{"compound": "Mg2Zr6N9", "space_group": "Cmc2_1", "system": "He(i) center", "method": "DFT-r2SCAN", "binding energy of one added He atom [eV]": -2.42, "volume that one added He atom takes up [Å³]": 9.1, "change of the cell's net moment with one He atom added [μB]": 0.00}
{"compound": "Hf2GaC", "space_group": "P6_3/mmc", "system": "He(i) center", "method": "DFT-r2SCAN", "binding energy of one added He atom [eV]": -1.78, "volume that one added He atom takes up [Å³]": 5.0, "change of the cell's net moment with one He atom added [μB]": 0.00}
{"compound": "Sc6Hf2C7", "space_group": "Fm-3m", "system": "He(i) center", "method": "DFT-r2SCAN", "binding energy of one added He atom [eV]": -0.61, "volume that one added He atom takes up [Å³]": -0.1, "change of the cell's net moment with one He atom added [μB]": 0.79}
{"compound": "MgMoO4", "space_group": "Cmcm", "system": "interstitial He", "method": "DFT-r2SCAN", "binding energy of one added He atom [eV]": -0.63, "volume that one added He atom takes up [Å³]": 9.6, "change of the cell's net moment with one He atom added [μB]": 0.00}
{"compound": "Zr3Ti2Si3", "space_group": "P6_3/mcm", "system": "He(i) center", "method": "DFT-r2SCAN", "binding energy of one added He atom [eV]": -2.38, "volume that one added He atom takes up [Å³]": 5.1, "change of the cell's net moment with one He atom added [μB]": 0.00}
{"compound": "AcW4Mo2N9", "space_group": "Cmcm", "system": "interstitial He", "method": "DFT-r2SCAN", "binding energy of one added He atom [eV]": -0.31, "volume that one added He atom takes up [Å³]": 0.9, "change of the cell's net moment with one He atom added [μB]": 0.00}
{"compound": "orthorhombic-I ZrO2", "space_group": "Pbca", "system": "interstitial He", "method": "DFT-r2SCAN", "remark": "in a cell of 24 atoms", "binding energy of one added He atom [eV]": -1.20, "volume that one added He atom takes up [Å³]": 2.7}
{"compound": "Zn2Zr7N10", "space_group": "C2/m", "system": "interstitial He", "method": "DFT-r2SCAN", "binding energy of one added He atom [eV]": -0.39, "volume that one added He atom takes up [Å³]": -1.9}
{"compound": "Zr6C5", "space_group": "C2/m", "system": "He(i) center", "method": "DFT-r2SCAN", "binding energy of one added He atom [eV]": -2.15, "volume that one added He atom takes up [Å³]": 4.0, "change of the cell's net moment with one He atom added [μB]": 0.00}
{"compound": "IrCuGa3", "space_group": "P3m1", "system": "He(i) center", "method": "DFT-r2SCAN", "remark": "in a cell of 15 atoms", "binding energy of one added He atom [eV]": -0.92, "volume that one added He atom takes up [Å³]": 3.4}
{"compound": "La2Th6PaS10", "space_group": "C2/m", "system": "He(i) center", "method": "DFT-r2SCAN", "binding energy of one added He atom [eV]": -0.23, "volume that one added He atom takes up [Å³]": 2.6, "change of the cell's net moment with one He atom added [μB]": 0.00}
{"compound": "ZrPtGe", "space_group": "F-43m", "system": "He(i) center", "method": "DFT-r2SCAN", "remark": "in a cell of 12 atoms", "binding energy of one added He atom [eV]": -1.05, "volume that one added He atom takes up [Å³]": 2.7}
{"compound": "Sc4Zr2C5", "space_group": "C2/m", "system": "He(i) center", "method": "DFT-r2SCAN", "binding energy of one added He atom [eV]": -0.48, "volume that one added He atom takes up [Å³]": 2.1, "change of the cell's net moment with one He atom added [μB]": 0.00}
{"compound": "NaTaN2", "space_group": "P4_12_12", "system": "He(i) center", "method": "DFT-r2SCAN", "binding energy of one added He atom [eV]": -0.73, "volume that one added He atom takes up [Å³]": 4.6, "change of the cell's net moment with one He atom added [μB]": 0.00}
{"compound": "Y3Pd8Si8", "space_group": "P4/mmm", "system": "He(i) center", "method": "DFT-r2SCAN", "remark": "in a cell of 19 atoms", "binding energy of one added He atom [eV]": -0.32, "volume that one added He atom takes up [Å³]": 1.4}
{"compound": "GdTi4C2O4", "space_group": "P2/m", "system": "He(i) center", "method": "DFT-r2SCAN", "binding energy of one added He atom [eV]": -0.47, "volume that one added He atom takes up [Å³]": 1.6, "change of the cell's net moment with one He atom added [μB]": 0.04}
{"compound": "Sc3HfN", "space_group": "R-3m", "system": "interstitial He", "method": "DFT-r2SCAN", "binding energy of one added He atom [eV]": -1.60, "volume that one added He atom takes up [Å³]": 2.8, "change of the cell's net moment with one He atom added [μB]": -0.42}
{"compound": "CaTaN2", "space_group": "Pnma", "system": "He(i) center", "method": "DFT-r2SCAN", "binding energy of one added He atom [eV]": -1.91, "volume that one added He atom takes up [Å³]": 5.6, "change of the cell's net moment with one He atom added [μB]": 0.00}
{"compound": "Y2(CO3)3", "space_group": "Amm2", "system": "He(i) center", "method": "DFT-r2SCAN", "remark": "in a cell of 14 atoms", "binding energy of one added He atom [eV]": -0.02, "volume that one added He atom takes up [Å³]": 0.5}
{"compound": "OsSi2", "space_group": "Cmce", "system": "He(i) center", "method": "DFT-r2SCAN", "binding energy of one added He atom [eV]": -1.98, "volume that one added He atom takes up [Å³]": 3.5, "change of the cell's net moment with one He atom added [μB]": 0.00}
{"compound": "YTaN2", "space_group": "Pnma", "system": "He(i) center", "method": "DFT-r2SCAN", "binding energy of one added He atom [eV]": -3.09, "volume that one added He atom takes up [Å³]": 5.1, "change of the cell's net moment with one He atom added [μB]": 0.00}
{"compound": "Sc4Zr2Nb4GeC8", "space_group": "P2/m", "system": "interstitial He", "method": "DFT-r2SCAN", "remark": "in a cell of 38 atoms", "binding energy of one added He atom [eV]": -0.65, "volume that one added He atom takes up [Å³]": 3.6}
{"compound": "Zr3N4", "space_group": "Pnma", "system": "interstitial He", "method": "DFT-r2SCAN", "binding energy of one added He atom [eV]": -1.62, "volume that one added He atom takes up [Å³]": 3.0, "change of the cell's net moment with one He atom added [μB]": 0.00}
{"compound": "MgSc8SiS10", "space_group": "P-1", "system": "He(i) center", "method": "DFT (LDA)", "binding energy of one added He atom [eV]": -0.22, "volume that one added He atom takes up [Å³]": 3.3, "change of the cell's net moment with one He atom added [μB]": 0.00}
{"compound": "Nb6AsSeS6", "space_group": "P-6", "system": "He(i) center", "method": "DFT-r2SCAN", "binding energy of one added He atom [eV]": -0.01, "volume that one added He atom takes up [Å³]": 0.4, "change of the cell's net moment with one He atom added [μB]": 0.00}
{"compound": "Sc8ThGe2S8", "space_group": "C2", "system": "He(i) center", "method": "DFT-r2SCAN", "binding energy of one added He atom [eV]": -0.36, "volume that one added He atom takes up [Å³]": 3.1, "change of the cell's net moment with one He atom added [μB]": 0.00}
{"compound": "YAlH6", "space_group": "R-3m", "system": "interstitial He", "method": "DFT-r2SCAN", "binding energy of one added He atom [eV]": -1.74, "volume that one added He atom takes up [Å³]": 10.8, "change of the cell's net moment with one He atom added [μB]": 0.00}
{"compound": "BaNi2Pt6HgSi8", "space_group": "P1", "system": "He(i) center", "method": "DFT-PBEsol", "remark": "with one Ba atom pushed out of its site", "binding energy of one added He atom [eV]": -0.23, "volume that one added He atom takes up [Å³]": 1.6}
{"compound": "Sc6(CN2)3N4", "space_group": "C2/m", "system": "He(i) center", "method": "DFT-r2SCAN", "binding energy of one added He atom [eV]": -0.52, "volume that one added He atom takes up [Å³]": 2.9, "change of the cell's net moment with one He atom added [μB]": 0.00}
{"compound": "Y3SiC", "space_group": "Cmcm", "system": "He(i) center", "method": "DFT-r2SCAN", "remark": "in a cell of 20 atoms", "binding energy of one added He atom [eV]": -1.20, "volume that one added He atom takes up [Å³]": 1.1}
{"compound": "Bi3GeVMoO12", "space_group": "P1", "system": "He(i) center", "method": "DFT-r2SCAN", "binding energy of one added He atom [eV]": -0.46, "volume that one added He atom takes up [Å³]": 6.0, "change of the cell's net moment with one He atom added [μB]": 0.00}
{"compound": "Zr5Ti4N10", "space_group": "P-1", "system": "interstitial He", "method": "DFT-r2SCAN", "remark": "in a cell of 19 atoms", "binding energy of one added He atom [eV]": -0.85, "volume that one added He atom takes up [Å³]": 1.9}